Computed values

[r2SCAN] interstitial H near SiO2 on Si-strained Si0.5Ge0.5(001), on the a-SiO2 side, 1.1 Å from interface 2, bonds to Si: 2 at charge +1, 1 at charge -1 (remark: one site in one model; one charge is only metastable; its rebonding leaves an atom further out short of a bond; its depth differs with its charge; the same calculation in HSE06 missed its lab check): energy of the +1/0 transition level relative to the valence-band edge of Si0.5Ge0.5 = -0.14 eV